Calculated properties

With r²SCAN+rVV10, we obtain for Te2SO7 in Pmn21 an upper bound on the polarization switching barrier of 140 meV per atom and an upper bound to the double-well depth of the polar distortion of 140 meV per atom.